Calculated properties

[r²SCAN+rVV10] a free-standing (110) film of 8 cation layers cut from polar orthorhombic (Pca21) HfO2, polar axis c, at -1.5% biaxial strain, bare (remark: the same calculation in HSE06 missed its lab check; the k-mesh can miss a band edge): ionisation energy (from the bulk band edge, mean of both faces) = 6.25 eV